Compound  Space group  Case  Method  Remark  Overall energy of reaction per atom etched [eV]
MnCl2 (bulk)  R-3m  etch reaction MnCl2(s) + TMEDA(g) → MnCl2(TMEDA)(g) (TMEDA = tetramethylethylenediamine)  r2SCAN+rVV10  -  0.21
ZnO (bulk)  P63mc  etch reaction ZnO(s) + 2 HCl(g) + 2 NH3(g) → ZnCl2(NH3)2(g) + H2O(g)  rev-vdW-DF2//r2SCAN+rVV10  only r2SCAN+rVV10 has a lab check's verdict  -1.70
ScF3(100) (6-fold coordinated site)  -  reaction Sc* + 3 F* + 2 Al(CH3)3(g) → Sc vacancy + ScF(CH3)2(g) + 2 AlF(CH3)2(g) at a top Sc atom (originally bonded to 6 F), 1.62 nm² slab cell  r2SCAN+rVV10  this method missed its lab check on which materials etch; includes a rearrangement of the surface; the vacancy's form may be peculiar to r2SCAN+rVV10  5.61
HfF4 (bulk)  C2/c  etch reaction HfF4(s) + CH3COOH(g) → HfF3(CH3COO)(g) + HF(g)  rev-vdW-DF2//r2SCAN+rVV10  only r2SCAN+rVV10 has a lab check's verdict  2.11
CoCl2(10-14)  -  reaction Co* + 2 Cl* + pyridine(g) → Co vacancy + CoCl2(py)(g) (py = pyridine) at a top Co atom (originally bonded to 5 Cl), 1.49 nm² cell  rev-vdW-DF2//r2SCAN+rVV10  not checked against measurements  0.80
(010) surface of fluorinated β-Ga2O3, 11.6 F atoms/nm²  -  reaction Ga* + 3 F* + 3 iPrOH(g) → Ga vacancy + Ga(OiPr)3(g) + 3 HF(g) at a top Ga atom (originally bonded to 3 F and 2 O), 1.37 nm² slab cell  ωB97M-V//r2SCAN+rVV10  r2SCAN+rVV10 missed its lab check on which materials etch; the surface is metastable, as it has a lower form  5.55
HfF4(100)  -  reaction Hf* + 4 F* + 2 H2(g) → Hf vacancy + HfH2F2(g) + 2 HF(g) at a top Hf atom (originally bonded to 6 F), 1.52 nm² slab cell  HSE06-D3(BJ)//r2SCAN+rVV10  r2SCAN+rVV10 missed its lab check on which materials etch  7.33
GaF3(01-12), fivefold site  -  reaction Ga* + 3 F* + 3 CH4(g) → Ga vacancy + Ga(CH3)3(g) + 3 HF(g) at a top Ga atom (originally bonded to 5 F), 2.01 nm² slab cell  HSE06-D3(BJ)//r2SCAN+rVV10  r2SCAN+rVV10 missed its lab check on which materials etch  6.92
amorphous HfO2 surface with an F coverage of 6.7 nm⁻²  -  reaction Hf* + 4 F* + Ga(NMe2)3(g) → Hf vacancy + HfF3(NMe2)(g) + GaF(NMe2)2(g) at a top Hf atom (originally bonded to 5 F and 1 O), 1.19 nm² slab cell  HSE06-D3(BJ)//r2SCAN+rVV10  r2SCAN+rVV10 missed its lab check on which materials etch; one patch of a glass that a learned potential made; the surface is metastable, as it has a lower form  4.34
ZnF2(110)  -  reaction Zn* + 2 F* + 2 HCl(g) → Zn vacancy + ZnCl2(g) + 2 HF(g) at a top Zn atom (originally bonded to 5 F), 1.65 nm² slab cell  RPBE//r2SCAN+rVV10  r2SCAN+rVV10 missed its lab check on which materials etch  0.61
Co(0001) with an adatom  -  reaction Co* + 2 Htfac(g) → Co(tfac)2(g) + H2(g) (tfac = trifluoroacetylacetonate) at the added Co atom (originally bonded to 3 Co), 1.31 nm² slab cell  r2SCAN+rVV10  not checked against measurements; another spin state is close in energy  -0.61
bulk MgO  Fm-3m  etch reaction MgO(s) + 2 HCl(g) + 2 CO(g) → MgCl2(CO)2(g) + H2O(g)  r2SCAN+rVV10  -  0.57
amorphous Al2O3 surface with an F coverage of 7.2 nm⁻²  -  reaction Al* + 3 F* + 3 H2(g) → Al vacancy + AlH3(g) + 3 HF(g) at a top Al atom (originally bonded to 2 O and 2 F), 1.11 nm² slab cell  HSE06-D3(BJ)//r2SCAN+rVV10  r2SCAN+rVV10 missed its lab check on which materials etch; one patch of a glass that a learned potential made; the surface is metastable, as it has a lower form  8.03
MgCl2 (bulk)  R-3m  etch reaction MgCl2(s) + 2 CO(g) → MgCl2(CO)2(g)  rev-vdW-DF2//r2SCAN+rVV10  only r2SCAN+rVV10 has a lab check's verdict  1.60
β-ZrF4(100) bearing one additional ZrF4 unit  -  reaction Zr* + 4 F* + HNMe2(g) → ZrF3(NMe2)(g) + HF(g) at the added Zr atom (originally bonded to 6 F), 1.54 nm² slab cell  ωB97M-V//r2SCAN+rVV10  r2SCAN+rVV10 missed its lab check on which materials etch  3.19
anatase TiO2(101) fluorinated to 10.3 F per nm²  -  reaction Ti* + 4 F* + 4 Hhfac(g) → Ti vacancy + Ti(hfac)4(g) + 4 HF(g) at a top Ti atom (originally bonded to 4 O and 2 F), 1.16 nm² slab cell  RPBE//r2SCAN+rVV10  r2SCAN+rVV10 missed its lab check on which materials etch  3.87
NiCl2(10-14)  -  reaction Ni* + 2 Cl* + NH3(g) → Ni vacancy + NiCl2(NH3)(g) at a top Ni atom (originally bonded to 5 Cl), 1.44 nm² slab cell  HSE06-D3(BJ)//r2SCAN+rVV10  not checked against measurements  2.02
LaF3(0001)  -  reaction La* + 3 F* + Sn(acac)2(g) → La vacancy + LaF2(acac)(g) + SnF(acac)(g) at a top La atom (originally bonded to 9 F), 1.33 nm² cell  rev-vdW-DF2//r2SCAN+rVV10  r2SCAN+rVV10 missed its lab check on which materials etch  4.71
LiF(100)  -  reaction Li* + F* + 2 CO(g) → Li vacancy + LiF(CO)2(g) at a top Li atom (originally bonded to 5 F), 1.18 nm² slab cell  HSE06-D3(BJ)//r2SCAN+rVV10  not checked against measurements  3.56
bulk LaCl3  P63/m  etch reaction LaCl3(s) + Hacac(g) → LaCl2(acac)(g) + HCl(g)  rev-vdW-DF2//r2SCAN+rVV10  only r2SCAN+rVV10 has a lab check's verdict  2.58
ZrO2(-111) (monoclinic, fluorinated surface, 18.0 F/nm²)  -  reaction Zr* + 4 F* + 2 HCOOH(g) → Zr vacancy + ZrF2(HCOO)2(g) + 2 HF(g) at a top Zr atom (originally bonded to already come out onto the surface, 6.4 Å from its site, and has 6 F), 1.33 nm² cell of a rebuilt version of the surface  HSE06-D3(BJ)//r2SCAN+rVV10  r2SCAN+rVV10 missed its lab check on which materials etch; the surface has many rebuilt forms, and lower ones may exist; the surface is metastable, as it has a lower form  2.89
bulk AlF3  R-3c  etch reaction AlF3(s) + 2 HCOOH(g) → AlF(HCOO)2(g) + 2 HF(g)  ωB97M-V//r2SCAN+rVV10  only r2SCAN+rVV10 has a lab check's verdict  3.04
β-PbF2(111)  -  reaction Pb* + 2 F* + 2 Hhfac(g) → Pb vacancy + Pb(hfac)2(g) + 2 HF(g) at a top Pb atom (originally bonded to 7 F), 1.35 nm² cell  ωB97M-V//r2SCAN+rVV10  r2SCAN+rVV10 missed its lab check on which materials etch; the vacancy's form may be peculiar to r2SCAN+rVV10  2.01
(111)-oriented bixbyite In2O3 with a clean surface  -  reaction In* + 3 HCl(g) + N2H4(g) → In vacancy holding 3 H + InCl3(N2H4)(g) at a top In atom (originally bonded to 5 O), 1.78 nm² slab cell  HSE06-D3(BJ)//r2SCAN+rVV10  not checked against measurements; the last uptake includes an O atom's return to its site  -2.75
CuCl (bulk)  F-43m  etch reaction CuCl(s) + 2 CNCH3(g) → CuCl(CNCH3)2(g)  ωB97M-V//r2SCAN+rVV10  only r2SCAN+rVV10 has a lab check's verdict  -0.20
(111)-oriented bixbyite Y2O3 with a clean surface  -  reaction Y* + 3 Hacac(g) → Y vacancy holding 3 H + Y(acac)3(g) at a top Y atom (originally bonded to 5 O), 1.94 nm² slab cell  r2SCAN+rVV10  this method missed its lab check on which materials etch  -1.65